Simulation summary

| compound | symmetry | system | functional | mean O 1s binding energy with a core hole [eV] | range of the O 1s binding energies over the sites [eV] |
|---|---|---|---|---|---|
| V₁₂Sr₁₉O₄₉ | P3, no. 143 | element: O | r2SCAN, with a core hole | 529.46 | 3.37 |